DFT results

1. Ba2AcNbO6 (P21/c): DFT (r2SCAN) theoretical density 6.84 g cm⁻³, energy of cohesion 6.35 eV atom⁻¹
2. Cs2NaYF6 (Fm-3m): DFT (PBE) formation energy per atom -3.33 eV atom⁻¹
3. CeNb₃O₉ (Ima2): r2SCAN+U calculated band gap Eg 0.25 eV
4. LiCaBi (Pnma): DFT (PBE) theoretical density 5.37 g cm⁻³, energy of cohesion 2.84 eV atom⁻¹
5. Gd₂CCl (R3̄m): DFT (r2SCAN) modulus of elasticity in shear 48 GPa, elastic modulus 118 GPa
6. Na₂ZnS₂ (Ibam): evGW0 calculated band gap Eg 4.67 eV
7. FeN₃O₃Cl (P6₃mc): r2SCAN+rVV10 V/N 15.8 Å^3/atom
8. CdHfBr₆ (P3̄1c): r2SCAN+rVV10 formation energy per atom -1.38 eV atom⁻¹